First-principles data

r²SCAN run on ZrNb2Fe4Ni [R3m] finished: largest atom-resolved magnetic moment = 2.49 Bohr magnetons, Js = 0.00 T, magnitude of the spin polarisation of the Fermi-level density of states = 0.00 %, ferromagnetic stabilization energy relative to the lowest competing magnetic order = -84.9 meV per magnetic atom
r2SCAN+rVV10 run on BiMo₂O₇ [P2₁] finished: largest atom-resolved magnetic moment = 0.23 Bohr magnetons, Js = 0.00 T, magnitude of the spin polarisation of the Fermi-level density of states = 1 %, ferromagnetic stabilization energy relative to the lowest competing magnetic order = -48 meV per magnetic atom
r²SCAN run on Sr₂Y₂CP₂ [P4/mmm] (remark: the magnetic order is undecided) finished: largest atom-resolved magnetic moment = 0.04 Bohr magnetons, Js = 0.01 T, magnitude of the spin polarisation of the Fermi-level density of states = 32 %
r2SCAN+rVV10 run on FeScSe3 [C2/m] finished: largest atom-resolved magnetic moment = 3.45 Bohr magnetons, Js = 0.00 T, ferromagnetic stabilization energy relative to the lowest competing magnetic order = -311 meV per magnetic atom
r²SCAN run on HfV₂Zn₄ [P6̄m2] finished: largest atom-resolved magnetic moment = 1.95 Bohr magnetons, Js = 0.00 T, magnitude of the spin polarisation of the Fermi-level density of states = 0.00 %, ferromagnetic stabilization energy relative to the lowest competing magnetic order = -175.8 meV per magnetic atom
r²SCAN run on NbMoO₂ [P2₁/c] (remark: the magnetic order is undecided) finished: largest atom-resolved magnetic moment = 0.14 Bohr magnetons, Js = 0.03 T, magnitude of the spin polarisation of the Fermi-level density of states = 11 %, ferromagnetic stabilization energy relative to the lowest competing magnetic order = 3 meV per magnetic atom
r2SCAN+rVV10 run on PtTiTe3 [R3m] (remark: the magnetic order is undecided) finished: largest atom-resolved magnetic moment = 0.58 Bohr magnetons, Js = 0.01 T, magnitude of the spin polarisation of the Fermi-level density of states = 14 %, ferromagnetic stabilization energy relative to the lowest competing magnetic order = -2.5 meV per magnetic atom
r2SCAN+U run on Y2AgNiO5 [Pbcm] (remark: the magnetic order is undecided) finished: largest atom-resolved magnetic moment = 1.75 Bohr magnetons, Js = 0.00 T, ferromagnetic stabilization energy relative to the lowest competing magnetic order = 0.0 meV per magnetic atom
r²SCAN run on Zr2Ti2VMn5Ni2 [Cm] finished: largest atom-resolved magnetic moment = 3.22 Bohr magnetons, Js = 0.60 T, magnitude of the spin polarisation of the Fermi-level density of states = 29 %
r2SCAN+U run on Cs₂BaFeI₅F [Cm] finished: largest atom-resolved magnetic moment = 3.30 Bohr magnetons, Js = 0.00 T, ferromagnetic stabilization energy relative to the lowest competing magnetic order = -1 meV per magnetic atom
r²SCAN run on GaRuO₄ [P2/c] finished: largest atom-resolved magnetic moment = 1.41 Bohr magnetons, Js = 0.00 T, ferromagnetic stabilization energy relative to the lowest competing magnetic order = -58 meV per magnetic atom
r²SCAN run on MnFe2S4 [I-42m] finished: largest atom-resolved magnetic moment = 4.02 Bohr magnetons, Js = 0.00 T, ferromagnetic stabilization energy relative to the lowest competing magnetic order = -450.3 meV per magnetic atom